Calculated properties

## La3FeIn (space group Pm-3m)
PET-OMat-S (machine-learned potential) results
K0: 37 GPa